Computed values

formula; space group; system; method; result
monoclinic Pb7 S3 Se4(100) surface; C2/m; 8.6-Å-thick slab; LDA; ionization potential 4.69 eV
cubic Br6 Fr2 W1(111) surface; Fm-3m; 12.3-Å-thick slab; GGA-PBEsol; surface energy per unit area 0.08 J/m^2
monoclinic Ca3 N6 Y1 Zr2(010) surface; C2/m; 5.0-Å-thick slab; r2SCAN+D3(BJ); work function Φ 3.69 eV
tetragonal Si3 Sr1 Zn4; P4/mmm; neutral Zn vacancy, 32 atoms/cell; r2SCAN+SOC; electronic density of states near the Fermi level (within about 0.4 eV) 0.232 states/eV per atom